Crystal; Symmetry; System; Functional; Remark; Result
SiH3 adlayer on Si-terminated NbSi2(10-12); -; lateral cell area: 1.53 nm²; optB88-vdW//rev-vdW-DF2; "not checked against measurements; at best metastable in rev-vdW-DF2; lies above a mixture of thinner and denser layers in rev-vdW-DF2"; E_f per adsorbate at 9.1 nm⁻² (average, referenced to SiH4(g) and H2(g)) -0.12 eV
gaseous Al(acac)2; -; name: bis(acetylacetonato)aluminium; binary-encounter-Bethe (BEB) theory on Hartree-Fock orbitals with an ωB97M-V threshold; not checked against measurements; "electron-impact ionisation rate coefficient for Maxwellian electrons at kT = 2 eV 2.3e-15 m³/s; electron-impact ionisation rate coefficient for Maxwellian electrons at kT = 3 eV 9.2e-15 m³/s; electron-impact ionisation rate coefficient for Maxwellian electrons at kT = 5 eV 4.2e-14 m³/s; electron-impact ionisation rate coefficient for Maxwellian electrons at kT = 10 eV 2e-13 m³/s"
D023 Al3Zr(114) / 7.7 Cl atoms per nm² / D023 Al3Zr(114) junction; -; listed bottom first, close-packed rows parallel across the junction, the two leads twinned; r²SCAN; "this method missed its lab check; an idealized interface; the parted faces rebuild; a lower structure may exist"; minimum work of separation 0.34 J m-2
a C vacancy near the interface of SiO2 on the polar faces of 4H-SiC; -; 1.3 Å into the 4H-SiC from interface 1, the Si face, (0001), of 4H-SiC against SiO2, at a site bonded to 4 Si; HISS; "one site in one model; includes a wider rearrangement of the stack; the same calculation in HSE06 missed its lab check"; ε(0/-2) − E_VBM, 4H-SiC 3.26 eV
amorphous InGaZnO4 (cooled at 270 K/ps); -; "O atom (bonded to 1 Ga and 2 Zn; 2.50 Å from the defect) at interstitial H (charge +1; as a hydroxyl; nearest metals Zn at 2.6 Å, In at 2.6 Å, In at 2.7 Å, Ga at 3.4 Å and Ga at 3.4 Å)"; LAK on r2SCAN geometries; "such values missed their lab check; a learned potential made the glass"; ¹⁷O NMR quadrupolar coupling parameter C_Q 4.78 MHz
fluorinated α-Al2O3(0001), with 15.3 F per nm²; -; reaction Al* + 3 F* + HNMe2(g) → Al vacancy + AlF2(NMe2)(g) + HF(g) at a top Al atom (originally bonded to 3 O and 3 F), 1.37 nm² cell; ωB97M-V//r2SCAN+rVV10; r2SCAN+rVV10 missed its lab check on which materials etch; overall reaction energy per removed atom 5.53 eV
a-InGaZnO (In:Ga:Zn = 1:1:2); -; "O atom (bonded to 1 In, 1 Ga and 1 Zn; 3.19 Å from the defect) at an O vacancy holding one H (charge -1; as H on metal; the missing O was bonded to 1 In and 2 Zn; nearest metals Zn at 1.6 Å, Zn at 1.9 Å, In at 2.0 Å, Zn at 3.0 Å and Zn at 3.1 Å)"; HSE06 on r2SCAN geometries; "such values missed their lab check; a learned potential made the glass; it may ionize in a larger cell; metals trap two of the electrons, and in HSE06 such forms are almost never as stable as charge +1"; ¹⁷O NMR quadrupolar coupling parameter C_Q 4.51 MHz
cubic GaAs; -; defect pair of a missing gallium atom and arsenic-site oxygen, charge 0, spin 1, about Cs symmetry, nucleus: As with 4 Ga at 2.45 to 2.48 Å, 4.11 Å from the atom with the most spin, mean of 2 alike; HSE06; -; "quadrupole coupling constant e²qQ/h of ⁷⁵As 16.8 MHz; electric field gradient asymmetry parameter 0.35; spin-up minus spin-down electron count in the atom's Voronoi cell 0.042 electrons; local s-channel spin population (PAW-sphere projection) 0.001 electrons; net p-electron spin within the atom's projector augmented-wave sphere 0.025 electrons"
reaction Ir(acac)(CO)2* → Ir(CH3C(O)CC(CH3)O)(CO)2* + H* on Ir(111) precovered with 2.5 acac per nm²; -; 1.61 nm² cell, acac: acetylacetonate; harmonic transition-state theory on RPBE//rev-vdW-DF2; "may be too fast, as any rise to the separated fragments isn't counted; the reactant is unbound in this method, so this means little"; "log₁₀ of the forward rate constant kf (s⁻¹) at 200 °C -10.3; log₁₀ of the forward rate constant kf (s⁻¹) at 300 °C -6.5; log₁₀ of the forward rate constant kf (s⁻¹) at 400 °C -3.7"
a-SiO2; -; reaction Si-O + H2S → Si-SH + H-O of one molecule with one Si-O bond, post-reaction structure for a 1.62 Å scissile bond chosen as representative, where the attacked silicon had 4 O ligands and the leaving oxygen bound 2 Si at 128° to the bond; r2SCAN+rVV10; a learned potential made the glass; "Bader atomic charge Q of the attacked silicon centre 3.13 e; Bader charge q(O) of the leaving atom -1.47 e; Bader charge on the S atom of the molecule -0.68 e; transferred-H Bader charge 0.66 e"
gas-phase dissociative ionization e⁻ + GeCpMe3 → GeCpMe2 + CH3⁺ + 2 e⁻; -; -; PBE0-D3(BJ)//ωB97X-D3(BJ); not checked against measurements; thermodynamic energy threshold E_thr at 0 K 13.29 eV
O on B's site beside Cl on N's site in free-standing monolayer h-BN; -; -; r2SCAN+rVV10 with spin–orbit coupling; "the same atoms are lower as another defect; such values missed their lab check"; "transition level ε(0/+1) measured from the VBM 0.74 eV; vacuum-aligned ε(+1/0) -5.30 eV; transition level ε(−1/0) measured from the VBM 2.80 eV; vacuum-aligned ε(0/-1) -3.24 eV"
amorphous In-Ga-Zn oxide (In:Ga:Zn = 4:2:3); -; "O atom (bonded to 1 In and 3 Zn; 2.84 Å from the defect) at an O vacancy holding one H (charge -1; as H on metal; the missing O was bonded to 1 In, 1 Ga and 1 Zn; nearest metals Ga at 1.4 Å, In at 1.8 Å, Zn at 2.2 Å, In at 3.2 Å and Zn at 3.3 Å)"; HSE06 on r2SCAN geometries; "such values missed their lab check; a learned potential made the glass; it may ionize in a larger cell; metals trap two of the electrons, and in HSE06 such forms are almost never as stable as charge +1"; ¹⁷O NMR quadrupolar coupling parameter C_Q -1.48 MHz
reaction [VOF4(H2O)]⁻(aq) ⇌ [VOF4(OH)]²⁻(aq) + H⁺(aq); -; -; DLPNO-CCSD(T)/CBS//B3LYP-D4 plus ωB97M-V/SMD solvation with no outer waters and a literature proton hydration energy; "the same calculation in ωB97M-V/SMD missed its lab check; the method's mean absolute error on like measurements is 4.4 log units; a large T1 diagnostic"; −log Ka at 25 °C 13.9
tetragonal Pt5InAs; P4/mmm, no. 123; r2SCAN lattice parameters and atomic positions; HSE06; -; "specific Sharvin conductance, (001) plane 0.194 ×10¹⁵ S/m²; specific Sharvin conductance, (100) plane 0.147 ×10¹⁵ S/m²; specific Sharvin conductance, (110) plane 0.149 ×10¹⁵ S/m²; specific Sharvin conductance, (101) plane 0.159 ×10¹⁵ S/m²; specific Sharvin conductance, (111) plane 0.152 ×10¹⁵ S/m²"
thermal ALD of Rh on Rh(111) from RhCp(CO)2, then H2O; -; doses: 10 Pa for 2 s then 100 Pa for 10 s, with 5 s purges; a mean-field microkinetic model on RPBE//rev-vdW-DF2 (worse than guessing on published processes); "this model missed its lab check; the model has no sink for the precursor's carbon, so any that stays limits growth; no growth of Rh, with solid C favoured; that may be false, as this functional puts deposition too far uphill; a gap in growth may be false, as a full layer can jam in the model"; net growth per cycle of rhodium at a deposition temperature of 400 °C 0.039 atoms/nm²